We ran r2SCAN+U+rVV10 on a triclinic TiV<sub>2</sub>O<sub>4</sub>(010) slab (P-1, no. 2) and found that its surface energy is 1.44 J/m².
We ran DFT (r2SCAN) on the (110) surface of BiGa26N27 (Fm-3m) (remark: may be polar) and found that its surface energy is 1.11 J/m².
When the (010) surface of BaNi3As2 (C2/m) (no spin) is calculated with DFT (r2SCAN), the surface energy is 0.90 J/m².
When an orthorhombic La<sub>2</sub>Au<sub>5</sub>Ge<sub>3</sub>(130) slab (Ibam, no. 72) is calculated with DFT (r2SCAN), the surface energy is 0.89 J/m².
We ran r2SCAN+rVV10 on a trigonal SbTe<sub>2</sub>(01-11) slab (P-3m1, no. 164) and found that its surface energy is 0.29 J/m².
When the (11-1) surface of MgNiSi2 (P21/m) (no spin) is calculated with DFT (r2SCAN), the surface energy is 1.21 J/m².
We ran DFT (r2SCAN) on a hexagonal Ce<sub>2</sub>Ru<sub>3</sub>Ir<sub>3</sub>B<sub>4</sub>(21-31) slab (P6/mmm, no. 191) and found that its surface energy is 2.44 J/m².
When the (102) surface of BaAg (Pnma) is calculated with DFT (r2SCAN), the surface energy is 0.43 J/m².
When a rhombohedral Cs<sub>4</sub>SrBr<sub>6</sub>(01-12) slab (R-3c, no. 167) is calculated with r2SCAN+rVV10, the surface energy is 0.25 J/m².
We ran r2SCAN+rVV10 on an orthorhombic CsAgZrTe<sub>3</sub>(001) slab (Cmcm, no. 63) and found that its surface energy is 0.40 J/m².
When the (310) surface of Fe7Pt (Im-3m) is calculated with DFT (r2SCAN), the surface energy is 2.50 J/m².
We ran r2SCAN+rVV10 on a hexagonal YCu<sub>2</sub>Ga<sub>3</sub>(10-10) slab (P6/mmm, no. 191) and found that its surface energy is 1.25 J/m².